Computed values

At the optB88-vdW on rev-vdW-DF2 geometries level, an ordered monolayer of the phosphonic acid C18H39O3P (R-PO(OH)2 → RPO3* + H2, R = octadecyl) on pristine Co(0001) (3.81 molecules per nm², 1 per cell) (remark: not checked against measurements; uncertain by about 0.2 μB) shows a change in spin moment of the ferromagnetic slab upon adsorption of 0.1 μB per molecule. At the BEEF-vdW on rev-vdW-DF2 geometries level, an ordered monolayer of the carboxylic acid C11H5F17O2 (R-COOH → RCOO* + ½ H2, R = 1H,1H,2H,2H-perfluorodecyl) on pristine Ni(111) (2.75 molecules per nm², 1 per cell) (remark: not checked against measurements; uncertain by about 0.2 μB) shows a change in spin moment of the ferromagnetic slab upon adsorption of 0.1 μB per molecule.